DFT results

r2SCAN+rVV10 run on Dy₃Cd₈ (space group R3̄m) finished: principal plasma energy ratio ħω_p,mid/ħω_p,max = 1, solar absorption efficiency of a flat surface = 42 %, visible light transmission (VLT) at 10 nm film thickness = 23 %, LSPR quality factor −ε′/ε″ (λ = 633 nm) = 0.00, 633 nm reflectivity = 52 %, variation of reflectance R with polarisation at 633 nm = 5 points
r2SCAN run on Pt₅Cu₂Sn (space group Pbam) finished: principal plasma energy ratio ħω_p,mid/ħω_p,max = 0.92, solar absorption efficiency of a flat surface = 32 %, visible light transmission (VLT) at 10 nm film thickness = 23 %, LSPR quality factor −ε′/ε″ (λ = 633 nm) = 0.59, 633 nm reflectivity = 68 %, variation of reflectance R with polarisation at 633 nm = 5 points
r2SCAN+rVV10 run on Sc₃Ga₄ (space group Immm) finished: principal plasma energy ratio ħω_p,mid/ħω_p,max = 0.67, solar absorption efficiency of a flat surface = 45 %, visible light transmission (VLT) at 10 nm film thickness = 28 %, LSPR quality factor −ε′/ε″ (λ = 633 nm) = 0.00, 633 nm reflectivity = 51 %, variation of reflectance R with polarisation at 633 nm = 9 points
r2SCAN run on Pr₅GeSi₂ (space group I4/mcm) finished: principal plasma energy ratio ħω_p,mid/ħω_p,max = 1, solar absorption efficiency of a flat surface = 49 %, visible light transmission (VLT) at 10 nm film thickness = 30 %, LSPR quality factor −ε′/ε″ (λ = 633 nm) = 0.00, 633 nm reflectivity = 51 %, variation of reflectance R with polarisation at 633 nm = 0 points
r2SCAN run on TiTaN (space group P4/nmm) finished: principal plasma energy ratio ħω_p,mid/ħω_p,max = 1, solar absorption efficiency of a flat surface = 39 %, visible light transmission (VLT) at 200 nm film thickness = 0.00 %, LSPR quality factor −ε′/ε″ (λ = 555 nm) = 0.40, 555 nm reflectivity = 57 %, variation of reflectance R with polarisation at 555 nm = 5 points
r2SCAN run on TaNb₂Au (space group P4₂/mmc) finished: principal plasma energy ratio ħω_p,mid/ħω_p,max = 0.99, solar absorption efficiency of a flat surface = 33 %, visible light transmission (VLT) at 10 nm film thickness = 14 %, LSPR quality factor −ε′/ε″ (λ = 633 nm) = 0.21, 633 nm reflectivity = 64 %, variation of reflectance R with polarisation at 633 nm = 3 points
r2SCAN run on Y₂Ge (space group P6̄2m) finished: principal plasma energy ratio ħω_p,mid/ħω_p,max = 0.47, solar absorption efficiency of a flat surface = 56 %, visible light transmission (VLT) at 10 nm film thickness = 25.6 %, LSPR quality factor −ε′/ε″ (λ = 555 nm) = 0.00, 555 nm reflectivity = 46 %, variation of reflectance R with polarisation at 555 nm = 4 points
r2SCAN run on Th₅Cu₆ (space group Cmmm) finished: principal plasma energy ratio ħω_p,mid/ħω_p,max = 0.86, solar absorption efficiency of a flat surface = 30 %, visible light transmission (VLT) at 10 nm film thickness = 20.9 %, LSPR quality factor −ε′/ε″ (λ = 555 nm) = 0.80, 555 nm reflectivity = 70 %, variation of reflectance R with polarisation at 555 nm = 2 points
r2SCAN+D4 run on TiS₅ (space group Cmcm) (remark: only rough, in a semimetal) finished: principal plasma energy ratio ħω_p,mid/ħω_p,max = 0.59
r2SCAN run on YZr2Sn (space group Cmcm) finished: principal plasma energy ratio ħω_p,mid/ħω_p,max = 0.71, solar absorption efficiency of a flat surface = 46 %, visible light transmission (VLT) at 10 nm film thickness = 23 %, LSPR quality factor −ε′/ε″ (λ = 633 nm) = 0.00, 633 nm reflectivity = 50 %, variation of reflectance R with polarisation at 633 nm = 6 points
r2SCAN run on CrPd₂Cu (space group P4/mmm) finished: principal plasma energy ratio ħω_p,mid/ħω_p,max = 1, solar absorption efficiency of a flat surface = 35 %, visible light transmission (VLT) at 10 nm film thickness = 29 %, LSPR quality factor −ε′/ε″ (λ = 633 nm) = 0.41, 633 nm reflectivity = 60 %, variation of reflectance R with polarisation at 633 nm = 5 points
r2SCAN run on Zr₂SeS₂ (space group C2/m) finished: principal plasma energy ratio ħω_p,mid/ħω_p,max = 0.91, solar absorption efficiency of a flat surface = 56 %, visible light transmission (VLT) at 200 nm film thickness = 0.00 %, LSPR quality factor −ε′/ε″ (λ = 555 nm) = 0.00, 555 nm reflectivity = 24 %, variation of reflectance R with polarisation at 555 nm = 10 points
r2SCAN run on Sc7Ir2S2 (space group Imm2) finished: principal plasma energy ratio ħω_p,mid/ħω_p,max = 0.38, solar absorption efficiency of a flat surface = 51 %, visible light transmission (VLT) at 200 nm film thickness = 0.00 %, LSPR quality factor −ε′/ε″ (λ = 555 nm) = 0.00, 555 nm reflectivity = 41 %, variation of reflectance R with polarisation at 555 nm = 9 points
r2SCAN run on Sc₃AlSi₂ (space group Cmcm) finished: principal plasma energy ratio ħω_p,mid/ħω_p,max = 0.68, solar absorption efficiency of a flat surface = 51 %, visible light transmission (VLT) at 10 nm film thickness = 28 %, LSPR quality factor −ε′/ε″ (λ = 633 nm) = 0.00, 633 nm reflectivity = 43 %, variation of reflectance R with polarisation at 633 nm = 2 points
r2SCAN+rVV10 run on Fe2Zn (space group I4/mmm) finished: principal plasma energy ratio ħω_p,mid/ħω_p,max = 1, solar absorption efficiency of a flat surface = 36 %, visible light transmission (VLT) at 10 nm film thickness = 29 %, LSPR quality factor −ε′/ε″ (λ = 633 nm) = 0.27, 633 nm reflectivity = 56 %, variation of reflectance R with polarisation at 633 nm = 7 points
r2SCAN run on Mg₂IrSn (space group F4̄3m) finished: principal plasma energy ratio ħω_p,mid/ħω_p,max = 1, solar absorption efficiency of a flat surface = 48 %, visible light transmission (VLT) at 10 nm film thickness = 36 %, LSPR quality factor −ε′/ε″ (λ = 633 nm) = 0.00, 633 nm reflectivity = 36 %, variation of reflectance R with polarisation at 633 nm = 0 points
r2SCAN run on Ca3Ni4As4 (space group Immm) finished: principal plasma energy ratio ħω_p,mid/ħω_p,max = 0.81, solar absorption efficiency of a flat surface = 50 %, visible light transmission (VLT) at 10 nm film thickness = 41 %, LSPR quality factor −ε′/ε″ (λ = 633 nm) = 0.19, 633 nm reflectivity = 51 %, variation of reflectance R with polarisation at 633 nm = 23 points
r2SCAN run on Co₂Ge (dicobalt germanide) (space group Pnma) finished: principal plasma energy ratio ħω_p,mid/ħω_p,max = 0.85, solar absorption efficiency of a flat surface = 42 %, visible light transmission (VLT) at 10 nm film thickness = 24.5 %, LSPR quality factor −ε′/ε″ (λ = 555 nm) = 0.13, 555 nm reflectivity = 55 %, variation of reflectance R with polarisation at 555 nm = 3 points
r2SCAN run on MnFe₄Ga (space group P1̄) finished: principal plasma energy ratio ħω_p,mid/ħω_p,max = 0.94, solar absorption efficiency of a flat surface = 38 %, visible light transmission (VLT) at 10 nm film thickness = 27.3 %, LSPR quality factor −ε′/ε″ (λ = 555 nm) = 0.17, 555 nm reflectivity = 53 %, variation of reflectance R with polarisation at 555 nm = 2 points
r2SCAN+D4 run on TiTeSe (space group C2/m) finished: principal plasma energy ratio ħω_p,mid/ħω_p,max = 0.93, solar absorption efficiency of a flat surface = 56 %
r2SCAN run on Ta₂Ni₉Cu (space group P4/mmm) finished: principal plasma energy ratio ħω_p,mid/ħω_p,max = 1, solar absorption efficiency of a flat surface = 37 %, visible light transmission (VLT) at 10 nm film thickness = 13 %, LSPR quality factor −ε′/ε″ (λ = 633 nm) = 0.04, 633 nm reflectivity = 64 %, variation of reflectance R with polarisation at 633 nm = 6 points
r2SCAN run on Ca₂Rh₁₂Sb₇ (space group P6̄) finished: principal plasma energy ratio ħω_p,mid/ħω_p,max = 0.83, solar absorption efficiency of a flat surface = 45 %, visible light transmission (VLT) at 10 nm film thickness = 25 %, LSPR quality factor −ε′/ε″ (λ = 633 nm) = 0.02, 633 nm reflectivity = 55 %, variation of reflectance R with polarisation at 633 nm = 5 points
r2SCAN run on Zr5Sn3B (space group P63/mcm) finished: principal plasma energy ratio ħω_p,mid/ħω_p,max = 0.49, solar absorption efficiency of a flat surface = 49 %, visible light transmission (VLT) at 10 nm film thickness = 21 %, LSPR quality factor −ε′/ε″ (λ = 633 nm) = 0.00, 633 nm reflectivity = 49 %, variation of reflectance R with polarisation at 633 nm = 3 points
r2SCAN run on Fe₅Pt (space group Cmmm) finished: principal plasma energy ratio ħω_p,mid/ħω_p,max = 0.99, solar absorption efficiency of a flat surface = 35 %, visible light transmission (VLT) at 10 nm film thickness = 25 %, LSPR quality factor −ε′/ε″ (λ = 633 nm) = 0.28, 633 nm reflectivity = 59 %, variation of reflectance R with polarisation at 633 nm = 3 points